Simulation summary

| Crystal | Space group | System | Theory | Substitution energy [eV] |
|---|---|---|---|---|
| Pb₂SSe | R-3m, No. 166 | phosphorus dopant on a selenium site, 1 in 7 | DFT-PBEsol | 1.39 |